Relaxed structures from a DFT study of SiMe3(NMe2) adsorbed on fluorinated bixbyite Y2O3(111), with 9.3 F per nm²

They can include metastable forms and reference structures, such as a clean host or a free molecule. Learned potentials proposed many of the starting structures, and made any amorphous part.

A slab (C5F18H15NO63SiY48), relaxed in r2SCAN+rVV10 with the first 40 atoms held:
151
Lattice="14.9658 0 0 -7.4829 12.9608 0 0 0 29" pbc="T T F"
O -0.028 6.558 5
O -1.793 9.699 5
O 1.81 9.658 5.001
O 3.585 6.307 5.317
O -3.818 6.697 5.316
O 0.222 12.912 5.317
O 9.199 3.11 5.449
O 7.665 6.412 5.45
O 10.955 0.029 5.457
O 5.573 3.434 5.451
O 2.027 3.454 5.459
O 9.457 9.473 5.458
Y 7.277 2.026 5.811
Y 9.565 5.29 5.811
Y 5.596 5.64 5.811
Y -0.003 8.639 5.75
Y -1.866 5.791 5.893
Y 3.393 8.45 5.894
Y -1.538 11.675 5.894
Y 11.103 2.109 6.04
Y 3.754 2.286 6.041
Y 1.62 5.535 6.039
Y 7.582 8.562 6.041
Y -3.504 8.785 6.039
Y 1.873 11.597 6.039
Y 0.318 2.337 6.259
Y -5.621 11.512 6.259
Y 5.294 12.068 6.259
O 1.976 0.774 6.368
O 13.301 1.325 6.368
O 7.161 10.857 6.368
O 5.379 0.816 6.641
O 11.563 4.25 6.64
O 5.496 7.889 6.642
O -0.355 4.382 6.806
O 3.86 10.463 6.805
O -3.515 11.072 6.805
O -1.696 7.598 7.076
O 1.743 7.694 7.076
O -0.058 10.624 7.076
O 7.547 2.287 7.983
O 5.686 5.31 7.973
O 9.229 5.41 7.987
O 11.053 1.893 8.203
O 3.58 2.444 8.21
O 7.796 8.619 8.218
O 1.984 5.154 8.341
O 2.047 12.114 8.34
O 0.323 2.217 8.423
O -4.043 8.639 8.354
O -5.745 11.555 8.419
O 5.405 12.132 8.424
Y 2.068 0.863 8.838
Y 11.039 4.178 8.832
Y 5.821 7.45 8.823
Y 5.588 1.318 8.9
Y 13.177 1.358 8.851
Y 7.206 10.742 8.873
Y 0.008 4.377 9
Y -3.73 10.746 9.011
Y 3.69 10.786 8.993
Y 9.123 1.186 9.113
Y 3.941 4.466 9.119
Y 7.485 4.314 9.153
Y 1.855 7.303 9.193
Y 9.358 7.307 9.161
Y -2.103 7.698 9.191
Y 0.232 10.918 9.191
O -3.502 12.884 9.607
F -0.004 0.008 9.689
O 7.254 0.038 9.749
O -1.966 3.471 9.676
O -0.19 6.561 9.677
O 1.917 9.536 9.706
O 5.458 9.51 9.667
O -1.738 9.845 9.693
O 11.282 6.223 9.845
O 3.91 6.67 9.815
O 5.681 3.286 9.9
O 9.34 3.314 9.956
O 7.424 6.412 9.975
O 12.913 1.001 11.135
O 1.935 1.216 11.113
O 7.589 10.703 11.209
O 0.187 4.283 11.283
O -3.947 10.677 11.348
O 3.762 11.018 11.295
O 9.447 0.94 11.36
O 3.56 4.272 11.359
O 9.383 7.712 11.449
O 1.821 7.465 11.511
O -1.939 7.639 11.491
O 0.099 10.838 11.505
O 5.57 1.139 11.582
F 5.64 7.552 11.597
F 11.218 4.243 11.672
O 7.468 4.271 11.71
Y 3.732 0.009 11.799
Y 5.624 9.825 11.82
Y 0.005 0.127 11.894
Y -1.71 3.145 11.896
Y -0.068 6.467 11.929
Y -1.855 9.782 11.936
Y 7.413 0.017 11.975
Y 5.509 3.245 12.043
Y 3.643 6.407 12.009
Y -3.723 6.542 12.017
Y 1.91 9.698 11.951
Y 9.294 3.13 12.095
Y 7.545 6.422 12.1
Y 11.23 0.011 12.253
Y 1.76 3.137 12.308
Y 9.311 9.755 12.405
O -0.078 2.043 12.901
F -1.837 5.315 12.944
F 3.816 8.729 12.921
F -0.012 8.654 13.039
F -1.994 11.822 12.997
F 5.746 11.881 13.025
F -5.683 12.093 12.975
F 11.268 2.133 13.146
F 9.459 5.45 13.082
F 5.476 5.466 13.091
F 7.327 8.683 13.074
F 7.67 1.977 13.2
F 3.618 2.121 13.191
F 1.853 5.34 13.217
F -3.713 8.639 13.197
F 2.024 11.811 13.237
H 8.525 6.536 14.726
H 7.901 11.481 14.691
H -4.67 11.698 14.927
N 9.23 9.883 15.11
H -3.654 10.261 15.148
H 7.114 7.529 15.204
H -3.517 7.68 15.225
H 7.116 9.982 15.208
C 7.978 10.63 15.368
C 8.068 7.116 15.532
C -4.581 10.747 15.45
Si 9.261 8.411 16.149
C -3.977 7.72 16.213
H 7.87 6.413 16.345
H 7.94 11.022 16.391
H -4.532 10.965 16.526
H 10.955 6.705 16.619
H -3.326 8.311 16.861
C 8.739 8.887 17.884
H 7.673 9.111 17.951
H 9.289 9.744 18.278
H 8.936 8.043 18.55

A slab (C5F18H15NO63SiY48), relaxed in r2SCAN+rVV10 with the first 40 atoms held:
151
Lattice="14.9658 0 0 -7.4829 12.9608 0 0 0 29" pbc="T T F"
O -0.028 6.558 5
O -1.793 9.699 5
O 1.81 9.658 5.001
O 3.585 6.307 5.317
O -3.818 6.697 5.316
O 0.222 12.912 5.317
O 9.199 3.11 5.449
O 7.665 6.412 5.45
O 10.955 0.029 5.457
O 5.573 3.434 5.451
O 2.027 3.454 5.459
O 9.457 9.473 5.458
Y 7.277 2.026 5.811
Y 9.565 5.29 5.811
Y 5.596 5.64 5.811
Y -0.003 8.639 5.75
Y -1.866 5.791 5.893
Y 3.393 8.45 5.894
Y -1.538 11.675 5.894
Y 11.103 2.109 6.04
Y 3.754 2.286 6.041
Y 1.62 5.535 6.039
Y 7.582 8.562 6.041
Y -3.504 8.785 6.039
Y 1.873 11.597 6.039
Y 0.318 2.337 6.259
Y -5.621 11.512 6.259
Y 5.294 12.068 6.259
O 1.976 0.774 6.368
O 13.301 1.325 6.368
O 7.161 10.857 6.368
O 5.379 0.816 6.641
O 11.563 4.25 6.64
O 5.496 7.889 6.642
O -0.355 4.382 6.806
O 3.86 10.463 6.805
O -3.515 11.072 6.805
O -1.696 7.598 7.076
O 1.743 7.694 7.076
O -0.058 10.624 7.076
O 7.556 2.276 7.986
O 5.681 5.308 7.971
O 9.225 5.393 7.981
O 11.059 1.89 8.207
O 3.579 2.443 8.212
O 7.791 8.618 8.213
O 1.984 5.156 8.346
O -4.046 8.647 8.346
O 2.049 12.113 8.342
O 0.322 2.215 8.429
O -5.743 11.557 8.419
O 5.409 12.132 8.424
Y 2.068 0.862 8.846
Y 11.04 4.177 8.832
Y 5.818 7.45 8.82
Y 5.596 1.316 8.901
Y 13.175 1.349 8.874
Y 7.201 10.739 8.857
Y 0.007 4.376 9
Y -3.713 10.756 8.994
Y 3.694 10.803 9.012
Y 9.139 1.181 9.136
Y 7.484 4.308 9.149
Y 3.941 4.463 9.122
Y 9.358 7.296 9.129
Y 1.855 7.3 9.193
Y -2.107 7.701 9.19
Y 0.234 10.92 9.186
O -3.498 12.892 9.613
F -0.001 0.006 9.704
O -1.966 3.466 9.68
O -0.199 6.564 9.678
O 1.927 9.539 9.704
O 5.446 9.51 9.674
O -1.737 9.842 9.681
O 7.266 0.041 9.759
O 11.286 6.228 9.828
O 3.918 6.673 9.826
O 5.682 3.281 9.901
O 9.339 3.308 9.952
O 7.416 6.408 9.965
O 1.942 1.198 11.139
O 7.597 10.667 11.148
O 12.915 0.989 11.175
O 0.193 4.286 11.28
O -3.926 10.687 11.314
O 9.472 0.942 11.402
O 3.56 4.268 11.359
O 9.382 7.709 11.376
O 3.767 11.022 11.358
O 1.81 7.451 11.501
O -1.959 7.653 11.509
O 0.079 10.822 11.48
O 5.579 1.136 11.595
F 11.194 4.29 11.643
F 5.665 7.569 11.643
O 7.475 4.273 11.706
Y 3.745 0.012 11.814
Y 5.631 9.825 11.826
Y 0.013 0.134 11.913
Y -1.721 3.147 11.887
Y -0.079 6.465 11.927
Y 1.894 9.686 11.935
Y -1.852 9.792 11.932
Y 7.435 0.006 11.983
Y 5.514 3.242 12.046
Y 3.64 6.403 12.012
Y -3.744 6.558 12.019
Y 9.3 3.129 12.085
Y 7.557 6.42 12.093
Y 9.31 9.755 12.243
Y 1.762 3.144 12.314
Y 3.761 12.955 12.415
O -0.077 2.055 12.911
F -1.845 5.31 12.935
F 3.784 8.69 12.898
F -0.004 8.657 13.037
F -1.989 11.818 12.998
F 5.843 11.85 12.986
F -5.71 11.99 13.026
F 11.304 2.24 13.081
F 5.478 5.459 13.085
F 9.435 5.513 13.111
F 7.439 8.692 13.135
F 7.678 1.979 13.215
F 3.624 2.129 13.194
F 1.857 5.338 13.224
F -3.837 8.655 13.227
F 1.881 11.803 13.185
H 4.765 9.645 14.591
H 12.772 1.562 14.723
H 10.36 1.793 15.049
H 1.789 10.602 15.122
N 3.938 12.93 15.125
H 13.536 0.061 15.242
H 9.34 0.348 15.182
H 6.122 10.634 15.18
C 12.675 0.711 15.398
C 5.165 10.188 15.448
C 10.267 0.812 15.514
C 2.218 10.681 16.121
Si 3.927 11.418 16.101
H 5.352 9.442 16.226
H 12.705 1.093 16.425
H 10.216 0.968 16.601
H 2.267 9.68 16.557
H 1.528 11.268 16.731
C 4.414 11.839 17.862
H 5.469 12.105 17.95
H 3.825 12.654 18.287
H 4.247 10.959 18.489

A slab (C5F18H15NO63SiY48), relaxed in r2SCAN+rVV10 with the first 40 atoms held:
151
Lattice="14.9658 0 0 -7.4829 12.9608 0 0 0 29" pbc="T T F"
O -0.028 6.558 5
O -1.793 9.699 5
O 1.81 9.658 5.001
O 3.585 6.307 5.317
O -3.818 6.697 5.316
O 0.222 12.912 5.317
O 9.199 3.11 5.449
O 7.665 6.412 5.45
O 10.955 0.029 5.457
O 5.573 3.434 5.451
O 2.027 3.454 5.459
O 9.457 9.473 5.458
Y 7.277 2.026 5.811
Y 9.565 5.29 5.811
Y 5.596 5.64 5.811
Y -0.003 8.639 5.75
Y -1.866 5.791 5.893
Y 3.393 8.45 5.894
Y -1.538 11.675 5.894
Y 11.103 2.109 6.04
Y 3.754 2.286 6.041
Y 1.62 5.535 6.039
Y 7.582 8.562 6.041
Y -3.504 8.785 6.039
Y 1.873 11.597 6.039
Y 0.318 2.337 6.259
Y -5.621 11.512 6.259
Y 5.294 12.068 6.259
O 1.976 0.774 6.368
O 13.301 1.325 6.368
O 7.161 10.857 6.368
O 5.379 0.816 6.641
O 11.563 4.25 6.64
O 5.496 7.889 6.642
O -0.355 4.382 6.806
O 3.86 10.463 6.805
O -3.515 11.072 6.805
O -1.696 7.598 7.076
O 1.743 7.694 7.076
O -0.058 10.624 7.076
O 7.556 2.277 7.986
O 5.681 5.308 7.971
O 9.225 5.393 7.981
O 11.06 1.89 8.207
O 3.579 2.444 8.212
O 7.791 8.617 8.213
O 1.983 5.156 8.348
O -4.047 8.644 8.345
O 2.047 12.114 8.34
O 0.322 2.216 8.429
O -5.745 11.556 8.418
O 5.408 12.134 8.424
Y 2.07 0.861 8.842
Y 11.039 4.177 8.833
Y 5.818 7.45 8.819
Y 5.596 1.316 8.901
Y 13.174 1.351 8.873
Y 7.2 10.738 8.855
Y 0.006 4.377 9.002
Y -3.715 10.753 8.994
Y 3.693 10.806 9.012
Y 9.138 1.181 9.136
Y 3.943 4.464 9.122
Y 9.357 7.295 9.131
Y 7.485 4.308 9.151
Y 1.857 7.301 9.195
Y -2.108 7.698 9.191
Y 0.233 10.916 9.185
O -3.498 12.889 9.609
F -0.004 0.007 9.699
O -1.968 3.465 9.687
O -0.196 6.565 9.682
O 1.928 9.539 9.704
O 5.444 9.509 9.669
O -1.74 9.839 9.678
O 7.266 0.038 9.754
O 11.284 6.225 9.833
O 3.918 6.672 9.828
O 5.683 3.283 9.901
O 9.341 3.309 9.954
O 7.415 6.408 9.966
O 1.944 1.194 11.132
O 7.595 10.672 11.147
O 12.913 0.991 11.182
O 0.191 4.286 11.284
O -3.929 10.685 11.313
O 3.767 11.031 11.349
O 9.469 0.943 11.4
O 3.563 4.271 11.36
O 9.378 7.71 11.379
O 1.818 7.455 11.508
O -1.96 7.651 11.509
O 0.074 10.816 11.474
O 5.577 1.134 11.586
F 5.661 7.567 11.643
O 7.476 4.274 11.706
F 11.195 4.287 11.657
Y 3.745 0.009 11.81
Y 5.62 9.824 11.821
Y 0.019 0.124 11.904
Y -1.722 3.149 11.896
Y -0.077 6.468 11.93
Y 1.899 9.692 11.936
Y -1.853 9.79 11.93
Y 7.432 0.002 11.974
Y 5.518 3.24 12.045
Y 3.644 6.405 12.017
Y -3.745 6.558 12.023
Y 9.299 3.124 12.089
Y 7.555 6.419 12.095
Y 9.306 9.755 12.245
Y 1.768 3.143 12.304
Y 11.254 0.015 12.413
O -0.065 2.046 12.899
F -1.842 5.313 12.938
F 3.803 8.723 12.923
F -0.007 8.654 13.034
F -1.99 11.819 12.993
F 5.834 11.83 12.991
F -5.71 11.993 13.022
F 11.275 2.229 13.103
F 5.481 5.457 13.086
F 9.432 5.516 13.116
F 7.428 8.7 13.138
F 7.665 1.979 13.208
F 3.625 2.126 13.189
F 1.86 5.334 13.223
F -3.838 8.655 13.227
F 1.869 11.789 13.157
H -1.278 2.472 14.722
H 9.308 0.241 14.848
H 2.954 11.047 14.919
H 7.085 12.471 14.927
H 4.721 10.966 15.084
N 3.909 12.92 15.126
H 10.193 1.687 15.367
H 12.135 3.03 15.402
C 3.819 11.472 15.427
C 10.11 0.607 15.489
C 13.039 2.455 15.602
C 6.779 12.631 15.96
Si 12.712 0.697 16.108
H -1.387 2.953 16.414
H 6.674 11.653 16.434
H 0.11 0.195 16.467
H 9.828 0.393 16.527
H 3.699 11.28 16.502
C 12.185 0.688 17.909
H 11.396 1.414 18.113
H 4.361 12.673 18.259
H 13.046 0.967 18.522

A slab (C5F18H15NO63SiY48), relaxed in r2SCAN+rVV10 with the first 40 atoms held:
151
Lattice="14.9658 0 0 -7.4829 12.9608 0 0 0 29" pbc="T T F"
O -0.028 6.558 5
O -1.793 9.699 5
O 1.81 9.658 5.001
O 3.585 6.307 5.317
O -3.818 6.697 5.316
O 0.222 12.912 5.317
O 9.199 3.11 5.449
O 7.665 6.412 5.45
O 10.955 0.029 5.457
O 5.573 3.434 5.451
O 2.027 3.454 5.459
O 9.457 9.473 5.458
Y 7.277 2.026 5.811
Y 9.565 5.29 5.811
Y 5.596 5.64 5.811
Y -0.003 8.639 5.75
Y -1.866 5.791 5.893
Y 3.393 8.45 5.894
Y -1.538 11.675 5.894
Y 11.103 2.109 6.04
Y 3.754 2.286 6.041
Y 1.62 5.535 6.039
Y 7.582 8.562 6.041
Y -3.504 8.785 6.039
Y 1.873 11.597 6.039
Y 0.318 2.337 6.259
Y -5.621 11.512 6.259
Y 5.294 12.068 6.259
O 1.976 0.774 6.368
O 13.301 1.325 6.368
O 7.161 10.857 6.368
O 5.379 0.816 6.641
O 11.563 4.25 6.64
O 5.496 7.889 6.642
O -0.355 4.382 6.806
O 3.86 10.463 6.805
O -3.515 11.072 6.805
O -1.696 7.598 7.076
O 1.743 7.694 7.076
O -0.058 10.624 7.076
O 7.557 2.277 7.987
O 5.682 5.307 7.971
O 9.225 5.393 7.981
O 11.06 1.89 8.207
O 3.579 2.444 8.213
O 7.791 8.618 8.213
O 1.984 5.156 8.347
O -4.047 8.644 8.346
O 2.047 12.115 8.34
O 0.322 2.216 8.429
O -5.745 11.557 8.419
O 5.409 12.134 8.424
Y 2.068 0.861 8.846
Y 11.04 4.177 8.833
Y 5.818 7.45 8.819
Y 5.596 1.316 8.901
Y 13.175 1.35 8.873
Y 7.2 10.739 8.857
Y 0.007 4.378 9
Y -3.714 10.754 8.994
Y 3.693 10.806 9.011
Y 9.139 1.181 9.137
Y 3.943 4.464 9.122
Y 9.357 7.295 9.131
Y 7.486 4.308 9.152
Y 1.858 7.302 9.194
Y -2.108 7.699 9.19
Y 0.233 10.918 9.185
O -3.498 12.891 9.611
F -0.003 0.007 9.707
O -1.966 3.466 9.683
O -0.195 6.567 9.681
O 1.927 9.539 9.702
O 5.443 9.509 9.669
O -1.739 9.84 9.678
O 7.266 0.04 9.757
O 11.284 6.226 9.833
O 3.919 6.673 9.828
O 5.683 3.282 9.902
O 9.342 3.31 9.955
O 7.416 6.408 9.967
O 1.941 1.195 11.137
O 7.595 10.671 11.149
O 12.915 0.989 11.182
O 0.193 4.29 11.279
O -3.928 10.684 11.312
O 3.765 11.031 11.347
O 9.473 0.944 11.403
O 3.563 4.272 11.36
O 9.379 7.709 11.379
O 1.819 7.456 11.507
O -1.96 7.651 11.509
O 0.075 10.818 11.475
O 5.578 1.135 11.592
F 5.662 7.568 11.644
O 7.476 4.273 11.707
F 11.197 4.286 11.656
Y 3.745 0.009 11.812
Y 5.618 9.824 11.821
Y 0.016 0.123 11.914
Y -1.718 3.151 11.89
Y -0.076 6.47 11.928
Y 1.899 9.693 11.935
Y -1.852 9.79 11.93
Y 7.434 0.003 11.978
Y 5.518 3.24 12.046
Y 3.645 6.406 12.016
Y -3.745 6.558 12.022
Y 9.3 3.126 12.091
Y 7.555 6.419 12.095
Y 9.307 9.756 12.244
Y 1.768 3.147 12.305
Y 11.257 0.012 12.412
O -0.072 2.059 12.899
F -1.84 5.31 12.939
F 3.803 8.724 12.923
F -0.007 8.654 13.033
F -1.99 11.817 12.995
F 5.827 11.822 12.987
F -5.701 11.991 13.018
F 11.287 2.231 13.107
F 5.482 5.458 13.087
F 9.433 5.515 13.114
F 7.43 8.701 13.14
F 7.671 1.98 13.211
F 3.624 2.13 13.191
F 1.86 5.337 13.223
F -3.838 8.654 13.227
F 1.873 11.79 13.162
H -0.208 0.707 14.702
H 3.134 10.962 14.788
H 9.316 0.05 14.982
H 12.528 2.889 14.994
N 3.94 12.892 15.131
H 4.857 10.984 15.211
H 10.132 1.601 15.254
H 6.979 12.004 15.281
C 3.887 11.439 15.415
C 14.421 0.099 15.547
C 10.129 0.543 15.514
C 12.621 2.531 16.018
Si 12.743 0.674 16.109
H 0.165 0.263 16.363
H -1.435 2.963 16.444
H 3.621 11.238 16.46
H 9.93 0.447 16.59
H 11.774 2.917 16.589
C 12.522 0.156 17.898
H 5.269 12.062 18.059
H 11.521 0.347 18.288
H 13.22 0.734 18.511

A slab (C5F18H15NO63SiY48), relaxed in r2SCAN+rVV10 with the first 40 atoms held:
151
Lattice="14.9658 0 0 -7.4829 12.9608 0 0 0 29" pbc="T T F"
O -0.028 6.558 5
O -1.793 9.699 5
O 1.81 9.658 5.001
O 3.585 6.307 5.317
O -3.818 6.697 5.316
O 0.222 12.912 5.317
O 9.199 3.11 5.449
O 7.665 6.412 5.45
O 10.955 0.029 5.457
O 5.573 3.434 5.451
O 2.027 3.454 5.459
O 9.457 9.473 5.458
Y 7.277 2.026 5.811
Y 9.565 5.29 5.811
Y 5.596 5.64 5.811
Y -0.003 8.639 5.75
Y -1.866 5.791 5.893
Y 3.393 8.45 5.894
Y -1.538 11.675 5.894
Y 11.103 2.109 6.04
Y 3.754 2.286 6.041
Y 1.62 5.535 6.039
Y 7.582 8.562 6.041
Y -3.504 8.785 6.039
Y 1.873 11.597 6.039
Y 0.318 2.337 6.259
Y -5.621 11.512 6.259
Y 5.294 12.068 6.259
O 1.976 0.774 6.368
O 13.301 1.325 6.368
O 7.161 10.857 6.368
O 5.379 0.816 6.641
O 11.563 4.25 6.64
O 5.496 7.889 6.642
O -0.355 4.382 6.806
O 3.86 10.463 6.805
O -3.515 11.072 6.805
O -1.696 7.598 7.076
O 1.743 7.694 7.076
O -0.058 10.624 7.076
O 7.542 2.29 7.982
O 5.688 5.311 7.975
O 9.224 5.403 7.988
O 11.054 1.892 8.205
O 3.577 2.445 8.211
O 7.797 8.614 8.218
O 1.982 5.159 8.341
O 2.046 12.113 8.338
O 0.328 2.217 8.424
O -4.045 8.643 8.359
O -5.741 11.555 8.419
O 5.406 12.13 8.422
Y 2.067 0.861 8.846
Y 11.039 4.172 8.837
Y 5.831 7.443 8.831
Y 5.588 1.323 8.898
Y 13.181 1.355 8.854
Y 7.202 10.743 8.858
Y 0.007 4.377 9
Y -3.713 10.755 8.998
Y 3.69 10.785 8.992
Y 9.12 1.187 9.109
Y 3.938 4.468 9.116
Y 7.479 4.321 9.168
Y 1.853 7.305 9.193
Y 9.353 7.294 9.158
Y -2.105 7.702 9.192
Y 0.234 10.922 9.191
O -3.5 12.892 9.616
F -0.001 0.012 9.697
O -1.959 3.462 9.668
O -0.196 6.562 9.682
O 1.916 9.538 9.705
O 5.456 9.502 9.666
O -1.73 9.845 9.692
O 7.25 0.043 9.751
O 11.289 6.221 9.838
O 3.914 6.676 9.819
O 5.674 3.288 9.904
O 9.328 3.314 9.955
O 7.424 6.41 10.01
O 12.919 0.993 11.142
O 1.936 1.196 11.137
O 7.592 10.704 11.161
O 9.456 0.931 11.349
O 0.184 4.282 11.284
O 3.541 4.272 11.35
O -3.931 10.681 11.317
O 3.766 11.019 11.29
O 9.394 7.703 11.426
O 1.812 7.463 11.507
O -1.951 7.651 11.506
O 0.098 10.843 11.505
O 5.573 1.143 11.603
F 11.237 4.222 11.626
O 7.449 4.261 11.746
F 5.648 7.542 11.654
Y 3.738 0.01 11.815
Y 5.622 9.82 11.813
Y 0.013 0.119 11.914
Y -1.709 3.138 11.891
Y -0.073 6.467 11.93
Y 1.907 9.699 11.949
Y -1.846 9.79 11.941
Y 7.419 0.022 11.979
Y 5.489 3.252 12.047
Y 3.635 6.407 12.006
Y -3.723 6.537 12.011
Y 9.297 3.127 12.09
Y 7.569 6.414 12.175
Y 11.232 0.009 12.253
Y 1.755 3.139 12.315
Y 9.31 9.765 12.266
O -0.078 2.042 12.904
F -1.847 5.31 12.939
F 3.798 8.734 12.897
F 9.488 5.384 12.987
F -0.01 8.658 13.034
F 7.369 8.731 13.034
F -1.996 11.822 12.991
F 5.763 11.857 13.022
F -5.696 12.013 13.018
F 11.267 2.136 13.143
F 5.429 5.447 13.11
F 7.716 1.95 13.225
F 3.616 2.136 13.195
F 1.843 5.34 13.219
F -3.799 8.66 13.241
F 2.03 11.804 13.235
H 5.497 7.936 14.569
H 9.492 9.25 14.924
H 8.054 10.323 14.862
H 7.66 4.635 15.016
H 9.877 5.496 15.2
N 8.133 6.675 15.283
H 10.179 7.233 15.311
H 6.28 5.662 15.415
C 5.72 8.368 15.544
H 5.445 9.425 15.502
C 8.611 9.606 15.47
C 7.335 5.489 15.623
C 9.533 6.424 15.658
Si 7.516 8.17 16.008
H 5.065 7.894 16.279
H 9.001 10.154 16.331
H 7.447 5.198 16.678
H 9.657 6.323 16.746
C 7.619 8.066 17.878
H 8.647 8.017 18.241
H 7.08 7.2 18.27
H 7.162 8.957 18.319
